First-principles data

When TiN(100) with H in subsurface interstitial sites (1.4 hydrogen atoms per nm², in the most stable of the sites lying 2.15 to 4.3 Å under the surface) is calculated with RPBE on rescaled rev-vdW-DF2 geometries (remark: the same calculation in rev-vdW-DF2 missed its lab check on pure metals), the ΔE_abs for ½ H2(g) → H(abs) (exothermic negative) is 2.45 eV.